## intermetallic La2NiRh (#11)
r2SCAN results
ε2 at 0.5 eV excluding the intraband (Drude) term: 25
ε2 at 0.75 eV excluding the intraband (Drude) term: 24
ε2 at 1 eV excluding the intraband (Drude) term: 27
ε2 at 1.25 eV excluding the intraband (Drude) term: 28
ε2 at 1.5 eV excluding the intraband (Drude) term: 27
ε2 at 2 eV excluding the intraband (Drude) term: 27

## intermetallic YNi4Rh (#65)
r2SCAN results
ε2 at 0.5 eV excluding the intraband (Drude) term: 80
ε2 at 0.75 eV excluding the intraband (Drude) term: 57
ε2 at 1 eV excluding the intraband (Drude) term: 46
ε2 at 1.25 eV excluding the intraband (Drude) term: 38
ε2 at 1.5 eV excluding the intraband (Drude) term: 32
ε2 at 2 eV excluding the intraband (Drude) term: 23

## zirconium indium antimonide Zr5InSb3 (#193)
r2SCAN results
ε2 at 3 eV excluding the intraband (Drude) term: 13
ε2 at 5 eV excluding the intraband (Drude) term: 13

## gold silicide Au5Si (#1)
r2SCAN results
ε2 at 3 eV excluding the intraband (Drude) term: 11
ε2 at 5 eV excluding the intraband (Drude) term: 5.6

## D023-ZrGa3
r2SCAN results
ε2 at 0.5 eV excluding the intraband (Drude) term: 27
ε2 at 0.75 eV excluding the intraband (Drude) term: 19
ε2 at 1 eV excluding the intraband (Drude) term: 26
ε2 at 1.25 eV excluding the intraband (Drude) term: 27
ε2 at 1.5 eV excluding the intraband (Drude) term: 27
ε2 at 2 eV excluding the intraband (Drude) term: 36

## BaMg6Sn2 (P4/mmm)
r2SCAN results
ε2 at 3 eV excluding the intraband (Drude) term: 11
ε2 at 5 eV excluding the intraband (Drude) term: 2.5

## intermetallic La2Ni3Ga (#194)
r2SCAN results
ε2 at 0.5 eV excluding the intraband (Drude) term: 60
ε2 at 0.75 eV excluding the intraband (Drude) term: 49
ε2 at 1 eV excluding the intraband (Drude) term: 52
ε2 at 1.25 eV excluding the intraband (Drude) term: 36
ε2 at 1.5 eV excluding the intraband (Drude) term: 28
ε2 at 2 eV excluding the intraband (Drude) term: 23

## Ge2AsTe4 (#12)
r2SCAN+rVV10 results
ε2 at 0.5 eV excluding the intraband (Drude) term: 22
ε2 at 0.75 eV excluding the intraband (Drude) term: 26
ε2 at 1 eV excluding the intraband (Drude) term: 30
ε2 at 1.25 eV excluding the intraband (Drude) term: 31
ε2 at 1.5 eV excluding the intraband (Drude) term: 32
ε2 at 2 eV excluding the intraband (Drude) term: 37

## intermetallic NiPd2Pt (#123)
r2SCAN results
ε2 at 0.5 eV excluding the intraband (Drude) term: 97
ε2 at 0.75 eV excluding the intraband (Drude) term: 53
ε2 at 1 eV excluding the intraband (Drude) term: 42
ε2 at 1.25 eV excluding the intraband (Drude) term: 36
ε2 at 1.5 eV excluding the intraband (Drude) term: 32
ε2 at 2 eV excluding the intraband (Drude) term: 20

## intermetallic SrHfBi2 (#166)
r2SCAN+rVV10 results
ε2 at 0.5 eV excluding the intraband (Drude) term: 4.6
ε2 at 0.75 eV excluding the intraband (Drude) term: 7.7
ε2 at 1 eV excluding the intraband (Drude) term: 23
ε2 at 1.25 eV excluding the intraband (Drude) term: 23
ε2 at 1.5 eV excluding the intraband (Drude) term: 20
ε2 at 2 eV excluding the intraband (Drude) term: 8.8

## intermetallic Ti2PdAuAl2 (#187)
r2SCAN results
ε2 at 3 eV excluding the intraband (Drude) term: 9.8
ε2 at 5 eV excluding the intraband (Drude) term: 12

## Y3Ni5Si (Imma)
r2SCAN results
ε2 at 0.5 eV excluding the intraband (Drude) term: 76
ε2 at 0.75 eV excluding the intraband (Drude) term: 54
ε2 at 1 eV excluding the intraband (Drude) term: 36
ε2 at 1.25 eV excluding the intraband (Drude) term: 27
ε2 at 1.5 eV excluding the intraband (Drude) term: 25
ε2 at 2 eV excluding the intraband (Drude) term: 17

## intermetallic La4ZnAl3 (#123)
r2SCAN results
ε2 at 0.5 eV excluding the intraband (Drude) term: 30
ε2 at 0.75 eV excluding the intraband (Drude) term: 23
ε2 at 1 eV excluding the intraband (Drude) term: 34
ε2 at 1.25 eV excluding the intraband (Drude) term: 46
ε2 at 1.5 eV excluding the intraband (Drude) term: 37
ε2 at 2 eV excluding the intraband (Drude) term: 22

## intermetallic PdAu6Al (#38)
r2SCAN results
ε2 at 3 eV excluding the intraband (Drude) term: 9.0
ε2 at 5 eV excluding the intraband (Drude) term: 5.1

## iron iridium silicide Fe5IrSi2 (#115)
r2SCAN results
ε2 at 3 eV excluding the intraband (Drude) term: 13
ε2 at 5 eV excluding the intraband (Drude) term: 8.2

## intermetallic Sc3Rh2In (#123)
r2SCAN results
ε2 at 0.5 eV excluding the intraband (Drude) term: 64
ε2 at 0.75 eV excluding the intraband (Drude) term: 53
ε2 at 1 eV excluding the intraband (Drude) term: 32
ε2 at 1.25 eV excluding the intraband (Drude) term: 21
ε2 at 1.5 eV excluding the intraband (Drude) term: 16
ε2 at 2 eV excluding the intraband (Drude) term: 14